[r2SCAN+rVV10] α-cristobalite SiO2(101) surface with 4.9 single silanol groups/nm², reaction Sn-O-H* + ZrCl4 → Sn-O-ZrCl3* + HCl (next cycle's ligand exchange; following O-H* + SnCl4 → O-SnCl3* + HCl and then O-SnCl3* + H2O → O-SnCl2(OH)* + HCl and then O-SnCl2(OH)* + H2O → O-SnCl(OH)2* + HCl and then O-SnCl(OH)2* + H2O → O-Sn(OH)3* + HCl; the grafted Sn is bonded to one O and one OH of the surface), in-plane supercell area of 1.63 nm² (remark: the starting surface has a lower form): ε_HOMO of the product slab relative to the vacuum level after removal of any volatile product = -8.15 eV, post-reaction slab LUMO (vs. vacuum, any volatile product removed) = -3.69 eV, reaction-induced change in the cell's outward surface dipole, with any gaseous byproduct removed, relative to the surface before the step = -0.68 e Å
[r2SCAN+rVV10] β-Si3N4(0001) with 6.0 NH2 and 6.0 NH per nm², reaction N-H* + In(NMe2)3 → N-In(NMe2)2* + HNMe2 (first ligand exchange), 1.50 nm² cell: vacuum-aligned highest occupied eigenvalue of the initial slab = -4.24 eV, position of the initial slab's lowest empty electronic state relative to E_vac = -0.54 eV, Δμ⊥ per cell (TS minus unreacted surface, positive toward vacuum) = -0.19 e Å